With LDA, we obtain for orthorhombic Zr3CN2 in Immm a density of electronic states g(E) within roughly 0.2 eV on either side of the Fermi level of 0.293 states/eV per atom.
Calculations on SiGe in P63/mmc with GFN1-xTB (tight binding) yield a density of electronic states g(E) within roughly 0.2 eV on either side of the Fermi level of 0.488 states/eV per atom, an avg. Fermi velocity v_F of 6.332 10⁵ m/s and a structural energy difference relative to the Imm2 form of 377.3 meV atom⁻¹.
Calculations on tetragonal Li-La-Ag compound LiLaAg2 in P4/mmm (ε = +1.6% along [110], all other strain components zero) with LDA (VWN) yield a density of electronic states g(E) within roughly 0.2 eV on either side of the Fermi level of 0.655 states/eV per atom and an avg. Fermi velocity v_F of 5.140 10⁵ m/s.
With PBEsol, we obtain for Cd4Te3Se in R3m a density of electronic states g(E) within roughly 0.2 eV on either side of the Fermi level of 0.401 states/eV per atom.
With PBEsol, we obtain for cubic Sr-Zr-Pt compound SrZrPt4 in F-43m a density of electronic states g(E) within roughly 0.2 eV on either side of the Fermi level of 0.484 states/eV per atom.
With PBE+D3(BJ), we obtain for hexagonal TaWS4 (tantalum tungsten sulfide) in P-6m2 ((0001)-plane biaxial strain: +3%) a density of electronic states g(E) within roughly 0.2 eV on either side of the Fermi level of 0.406 states/eV per atom, an elastic strain energy of 26.83 meV atom⁻¹ and an average in-plane normal stress (+ tensile, − compressive) of 7.655 GPa.
Calculations on Pt4Pd2GeSi2 in Immm (+1.5% uniaxial strain along [010]) with r2SCAN yield a density of electronic states g(E) within roughly 0.2 eV on either side of the Fermi level of 0.293 states/eV per atom, an elastic strain energy of 1.416 meV atom⁻¹ and an applied uniaxial stress (σ > 0 for tension) of 1.921 GPa.
Calculations on WC-type CrC in P-6m2 (-3% biaxial strain in the (0001) plane, other dimensions held) with rSCAN yield a density of electronic states g(E) within roughly 0.2 eV on either side of the Fermi level of 0.268 states/eV per atom, an avg. Fermi velocity v_F of 4.216 10⁵ m/s, an elastic strain energy of 41.77 meV atom⁻¹ and an average in-plane normal stress (+ tensile, − compressive) of -28.37 GPa.
Calculations on trigonal Si3C2Ge in P3m1 with PBE+SOC yield a density of electronic states g(E) within roughly 0.2 eV on either side of the Fermi level of 0.217 states/eV per atom.
With GFN1-xTB (tight binding), we obtain for a nanosheet of NbSSe a density of electronic states g(E) within roughly 0.2 eV on either side of the Fermi level of 1.536 states/eV per atom and an average in-plane Young's modulus of the sheet of 38.35 N/m.
With LDA, we obtain for rhombohedral MgCuPBr in R3m (keeping the MgCuPCl lattice) a density of electronic states g(E) within roughly 0.2 eV on either side of the Fermi level of 0.288 states/eV per atom and an avg. Fermi velocity v_F of 5.783 10⁵ m/s.
Calculations on orthorhombic La-Ni-In-Ga compound LaNiInGa in Cmmm with revPBE yield a density of electronic states g(E) within roughly 0.2 eV on either side of the Fermi level of 0.740 states/eV per atom.